compound; system; method; distance from the Nb atom to its nearest neighbour, Te (charge +1) [Å]; displacement of the Nb atom from the lattice site (charge +1) [Å]; distance from the Nb atom to its nearest neighbour, Te (charge 0) [Å]; displacement of the Nb atom from the lattice site (charge 0) [Å]
α-germanium telluride; niobium on the germanium site; HSE06; 2.86; 0.32; 2.87; 0.23